DFT results

BN [#216], Ti substituting for B at an undissociated screw dislocation, Burgers vector 1/2⟨110⟩, line along ⟨110⟩, lowest core structure found, one defect per 10.2 Å of line / r²SCAN / distance from Ti to its nearest atom (at the core, charge +1) 1.82 Å / Löwdin charge of Ti (at the core, charge +1) 1.32 e / distance of its best site from the core's centre (charge +1) 2.5 Å / excess Voronoi volume of its best site in the clean core (charge +1) 4.6 %